Simulation summary

Formula, System, Method, Remark, Result
"monoclinic ZrO2(-111), hydroxylated (4.5 bridging OH per nm²)", "reaction O-H* + Hf(MeCp)2Me(OMe) → O-Hf(MeCp)2(OMe)* + CH4 (Hf(MeCp)2Me(OMe) = methoxo(methyl)bis(methylcyclopentadienyl)hafnium), surface cell area 1.33 nm²", HSE06-D3(BJ)//r2SCAN+rVV10, r2SCAN+rVV10 missed its lab check on barriers; other bonds change too, TS energy relative to separated reactants -1.22 eV
amorphous organosilica (SiCOH) with a quarter of its siloxane linkages replaced by Si-CH2-Si (represented by Si32C16O48H32), "reaction Si-O + HBr → Si-Br + H-O of one molecule with one Si-O bond, lowest obtained in a survey of bonds of the same type", PBE0-D3(BJ) on r2SCAN+rVV10 geometries, "barely checked against measurements; the glass is a bond-switching model; probably about 0.2 eV too low, to judge by coupled cluster on molecules; the attacked bond doesn't fully break", energy of the activated complex relative to the free gas and the bare glass 0.79 eV
clean W(110), "reaction MoCl5 → MoCl5* (between the inhibitors) at a full inhibitor layer of iodoethane (bound by EtI → C2H4* + I* + ½ H2; 2.7 per nm²), surface cell area 1.48 nm²", rev-vdW-DF2//r2SCAN+rVV10, "not checked against measurements; the inhibitors move aside, over an unknown barrier; the top may be a constrained point on the way into the layer", TS energy relative to separated reactants -1.23 eV
OH-terminated amorphous Al2O3 (7.2 OH nm⁻²), "reaction MoCl5 → MoCl4* + Cl* at a full inhibitor layer of hexanethiol (bound by HexSH + OH* → C6H13S* + H2O; 4.5 per nm²), less one molecule per cell,, surface cell area 1.11 nm²", r2SCAN+rVV10, not checked against measurements; one patch of a glass that a learned potential made; the slab has a lower form; the top may be a constrained point on the way into the layer, "TS energy relative to separated reactants 0.05 eV; activation energy Ea referenced to the adsorbed state 0.94 eV; change in transition-state energy on inhibition, inhibited minus uninhibited, most favourable site on each surface 1.81 eV"
Cu2O(100) with 5.6 bridging OH/nm² (model of native copper oxide), "reaction [C5H7O2]* + Hf(NMe2)4 → NMe2* + [C5H7O2]Hf(NMe2)3* (Hf(NMe2)4 = tetrakis(dimethylamido)hafnium) at a full inhibitor layer of acetylacetone (enol) (bound by Hacac + OH* → C5H7O2* + H2O; 2.8 per nm²), surface cell area 1.43 nm²", r2SCAN+rVV10, "not checked against measurements; from a constrained structure, not a true saddle", TS energy relative to separated reactants 1.24 eV; activation energy Ea referenced to the adsorbed state 1.86 eV
"OH-containing amorphous SiO2 (OH/Si molar ratio 1/6, cell composition Si36O75H6)", "reaction Si-OH + H2 → Si-H + H2O of one molecule with one Si-OH bond, reaction at Si in 4-fold O coordination, cleaving a representative 1.62 Å bond to O that links 1 H and 1 Si at an angle of 116°", PBE0-D3(BJ) on r2SCAN+rVV10 geometries, "barely checked against measurements; the glass is a bond-switching model; probably about 0.2 eV too low, to judge by coupled cluster on molecules", energy of the activated complex relative to the free gas and the bare glass 2.24 eV; barrier height from the molecule's lowest-energy configuration adjacent to the bond 2.13 eV
hydrogenated amorphous silicon (a-Si:H) containing 10% hydrogen (H12Si108 supercell), "reaction Si-H + H2 → Si-H + H2 of one molecule with one Si-H bond, lowest obtained in a survey of bonds of the same type", PBE0-D3(BJ) on r2SCAN+rVV10 geometries, "barely checked against measurements; a learned potential made the glass; some cells of the glass have a lower form; probably about 0.2 eV too low, to judge by coupled cluster on molecules; a higher saddle may lie on the way", energy of the activated complex relative to the free gas and the bare glass 1.86 eV
bare TiN(100), "reaction Mo(MeCp)(CO)2(NO) → Mo(MeCp)(CO)2(NO)* (between the inhibitors; Mo(MeCp)(CO)2(NO) = dicarbonyl(methylcyclopentadienyl)(nitrosyl)molybdenum) at a full inhibitor layer of acetylacetone (enol) (bound by Hacac → C5H7O2* + ½ H2; 3.4 per nm²), less one molecule per cell,, 1.78 nm² cell", optB88-vdW//r2SCAN+rVV10, not checked against measurements; the top may be a constrained point on the way into the layer, TS energy relative to separated reactants 0.00 eV; activation energy Ea referenced to the adsorbed state 0.71 eV
clean Ru(0001), "reaction Ru(PhEt)(Et-chd) → Ru(PhEt)* + Et-chd* (Ru(PhEt)(Et-chd) = (1-ethyl-1,4-cyclohexadiene)(ethylbenzene)ruthenium) at a full inhibitor layer of ethanol (bound by EtOH → C2H5O* + ½ H2; 5.7 per nm²), less one molecule per cell,, surface cell area 1.57 nm²", optB88-vdW//r2SCAN+rVV10, "not checked against measurements; the inhibitors move aside, over an unknown barrier; the top may be a constrained point on the way into the layer", "TS energy relative to separated reactants 1.00 eV; change in transition-state energy on inhibition, inhibited minus uninhibited, most favourable site on each surface 2.82 eV"
amorphous SiO2 with 4.1 OH per nm², "reaction O-H* + Mo(cht)(CO)3 → O-Mo(CO)3(cht·H)* (Mo(cht)(CO)3 = tricarbonyl(cycloheptatriene)molybdenum) at a full inhibitor layer of bis(dimethylamino)dimethylsilane (bound by SiMe2(NMe2)2 + H* → SiC4H12N* + C2H7N; 2.1 per nm²), 1.45 nm² cell", HSE06-D3(BJ)//r2SCAN+rVV10, not checked against measurements; one patch of a glass that a learned potential made; the slab has a lower form, "TS energy relative to separated reactants 1.11 eV; activation energy Ea referenced to the adsorbed state 1.99 eV; change in transition-state energy on inhibition, inhibited minus uninhibited, most favourable site on each surface 1.13 eV; energy of the adsorbed products relative to the separated reactants 0.44 eV"
OH-terminated amorphous Ta2O5 (4.7 OH nm⁻²), "reaction O-H* + MoCl5 → O-MoCl4* + HCl at a full inhibitor layer of acetic acid (bound by AcOH + OH* → C2H3O2* + H2O; 3.9 per nm²), less one molecule per cell,, surface cell area 1.27 nm²", optB88-vdW//r2SCAN+rVV10, not checked against measurements; one patch of a glass that a learned potential made; the slab has a lower form, "TS energy relative to separated reactants -0.70 eV; activation energy Ea referenced to the adsorbed state 1.02 eV; change in transition-state energy on inhibition, inhibited minus uninhibited, most favourable site on each surface 1.41 eV; energy of the adsorbed products relative to the separated reactants -1.61 eV; reaction energy from the separated reactants to the separated products -1.28 eV"
a-Si2N2O, "reaction Si-N + HBr → Si-Br + H-N of one molecule with one Si-N bond, lowest obtained in a survey of bonds of the same type", rev-vdW-DF2 on r2SCAN+rVV10 geometries, "barely checked against measurements; a learned potential made the glass; probably about 0.2 eV too low, to judge by coupled cluster on molecules; the molecule may have easier ways to react; the attacked bond doesn't fully break", energy of the activated complex relative to the free gas and the bare glass 0.68 eV